First-principles data

Calculations on CoIrSb2 in P-3m1 with r2SCAN yield a magnitude of C_Q(Ir) of 262 MHz and a highest Ir NQR frequency of 131 MHz.

Calculations on monoclinic CuHg2TeO6 in C2/m, No. 12 with r2SCAN+U yield a magnitude of C_Q(Hg) of 213 MHz and a highest Hg NQR frequency of 109 MHz.